Simulation summary

We ran DFT (PBE) on NbW4 [R-3m] and found that its formation enthalpy is -0.06 eV/atom.
When an atomically thin sheet of ZrTiSe4 (zirconium titanium selenide) [P2/m] (2 layers thick) is calculated with PBE+D3(BJ), the vacuum work function is 5.34 eV.
We ran DFT (PBE) on Ta2Nb2As3P [P1] and found that its mass per unit volume is 9.679 g/cc, its ⟨dNN⟩ is 2.586 Å, its cell length a is 4.861 Å, its b is 4.865 Å, its c-axis length is 6.315 Å and its avg. distance from Nb to its 6 NNs is 2.613 Å.
When La substituting for Ba in BaAu5 [P6/mmm] (1 in 6) is calculated with DFT (r2SCAN) (remark: doubtful: the k-mesh, or the interpolation on it, may be too coarse), the cell length a is 5.832 Å and the c-axis length is 4.500 Å.
We ran r2SCAN+rVV10 on neutral tin on the zirconium site in ZrSnSe4 (zirconium tin selenide) [C2/m] (36-atom supercell, referenced to the pure elements) (remark: doubtful: it includes the strain energy of another functional's geometry) and found that its defect formation energy is 3.29 eV.
We ran DFT (PBEsol) on the (10-10) surface of Sn3SeTe2 [P-3m1] (11.4 Å film) and found that its CBM depth below vacuum is 4.31 eV.
When Mg4AlSb (magnesium aluminum antimonide) [R-3m] is calculated with PET-MAD-S 1.6 (machine-learned potential) (remark: without LO-TO splitting), the maximum zone-center phonon frequency (no LO-TO splitting) is 317 cm^-1.
When a neutral magnesium vacancy defect in LiNbO3-type magnesium metasilicate (40-atom simulation cell) is calculated with PBEsol+D3(BJ), the total spin moment ms of the cell is 2 Bohr magnetons and the maximum spin magnetic moment on a single atom is 0.258 Bohr magnetons.
When lanthanum iodide [R-3] is calculated with rev-vdW-DF2 (remark: doubtful: it includes the strain energy of another functional's geometry), the formation enthalpy is -1.82 eV/atom. Experimentally, LaI3 (Cmcm) has a formation enthalpy of -699 kJ/mol (298 K).
We ran DFT (r2SCAN) on D022 NbAl3 [I4/mmm] and found that its near-Fermi-level density of states (DOS, window half-width ≈ 0.4 eV) is 0.129 states/eV per atom.
We ran DFT (PBE) on a substitutional lanthanum impurity at the hafnium site in monoclinic hafnium oxide [P21/c] (1 in every 8 substituted) and found that its total spin moment ms of the cell is 1 Bohr magnetons and its maximum spin magnetic moment on a single atom is 0.375 Bohr magnetons.
When rock-salt titanium carbide is calculated with DFT (PBE), the near-Fermi-level density of states (DOS, window half-width ≈ 0.4 eV) is 0.158 states/eV per atom.
We ran DFT (r2SCAN) on an atomically thin sheet of TaWSe4 (tantalum tungsten selenide) and found that its vacuum work function is 5.44 eV.
When a (11-20) slab of CuPt-ordered In2PAs (d_slab = 6.3 Å) is calculated with DFT (PBEsol), the ⟨dNN⟩ is 2.555 Å, the geometric slab thickness excluding atomic radii is 4.833 Å and the minimum interatomic distance is 2.512 Å.
When an atomically thin sheet of Sc3Sb5Te12 is calculated with HSEsol, the calculated electronic band gap is 1.07 eV.
We ran DFT (r2SCAN) on LuAP [R-3c] and found that its calculated electronic band gap is 5.89 eV.
When LiPtAl2 [Fm-3m] is calculated with DFT (LDA), the near-Fermi-level density of states (DOS, window half-width ≈ 0.4 eV) is 0.214 states/eV per atom.
We ran DFT (r2SCAN) on a (10-10) slab of intermetallic RuIr [P-3m1] (d_slab = 9.4 Å) and found that its vacuum work function is 5.16 eV.
When a (10-10) slab of NaBaP (sodium barium phosphide) [P-62m] (d_slab = 20.4 Å) is calculated with PW91, the calculated lowest direct band-gap energy E_dir is 0.799 eV.
We ran DFT (PBEsol) on a (0001) slab of intermetallic TaCo3 [R-3m] (d_slab = 16.4 Å) and found that its ⟨dNN⟩ is 2.468 Å, its geometric slab thickness excluding atomic radii is 14.39 Å and its minimum interatomic distance is 2.397 Å.
When a (11-20) slab of yttrium orthoaluminate [R-3c] (d_slab = 5.3 Å) is calculated with DFT (PBEsol), the valence band maximum below the vacuum level is 6.39 eV.
When an atomically thin sheet of HfSSe [P2/m] (2 layers thick) is calculated with HSE06@PBE, the valence band maximum below the vacuum level is 6.19 eV.
When intermetallic Li2CaAg3 [P-3m1] is calculated with DFT (LDA), the bulk elastic modulus is 51 GPa.
When a (100) slab of Sc3In2AlN6 (scandium indium aluminum nitride) [C2/m] (d_slab = 20.3 Å) is calculated with DFT (PBE), the surface energy per unit area is 0.74 J m-2.
When a neutral gallium vacancy defect (site 4 of 5) in Ga5Al2As7 (gallium aluminum arsenide) [Cm] (42-atom supercell, referenced to the pure elements) is calculated with DFT (r2SCAN) (remark: doubtful: it includes the strain energy of another functional's geometry), the defect formation energy is 3.81 eV.
We ran DFT (PBEsol) on the (110) surface of zinc-blende SnC [F-43m] (10.8 Å film, hydrogen-capped) and found that its valence band maximum below the vacuum level is 4.43 eV.
We ran r2SCAN+D3(BJ) on BiAsF10 [P4/m] (remark: doubtful: it includes the strain energy of another functional's geometry) and found that its formation enthalpy is -2.02 eV/atom.
We ran DFT (PBE) on NiAs2O6 [P-31m] and found that its net spin moment is 0.22 μ_B/atom.
We ran DFT (r2SCAN) on Li3PSeS3 [Cm] and found that its ε∞ (isotropic average) is 4.115 and its isotropically averaged refractive index n(λ → ∞) is 2.029.
When Sn2S3Se [R-3m] is calculated with DFT (PBE), the bulk elastic modulus is 35 GPa.
We ran DFT (PBEsol) on Zr substituting for Hf (next to 6 N) in Hf2Ti2CN3 [R3m] (25% Zr) and found that its near-Fermi-level density of states (DOS, window half-width ≈ 0.4 eV) is 0.333 states/eV per atom.
We ran revPBE on the (110) surface of rock-salt TiN [Fm-3m] (8.9 Å film) (remark: doubtful: it includes the strain energy of another functional's geometry) and found that its surface energy per unit area is 2.39 J m-2.